r2SCAN gives Sr2ZnSi2 (space group C2/m) a calculated band gap of 0.00 eV.
HSE06 gives lithium manganese tantalum sulfide (Li₃Mn₂TaS₆) (space group C2/m) a calculated band gap of 1.29 eV.
HSE06 predicts that sodium yttrium protactinium sulfide (NaYPaS₄) (space group Imma) has a calculated band gap of 1.75 eV.
HSE06 predicts that C6H14ClNO (space group P21) has a calculated band gap of 6.84 eV.